[RS-DDH] GaHgBr4 in P-1, no. 2, constrained to the HgGaCl4 lattice: calculated E_g = 3.7 eV
[HSE06 hybrid DFT] In2Al2P3Sb in R3m, on the lattice of Ga2Al2P3Sb: calculated E_g = 1.1 eV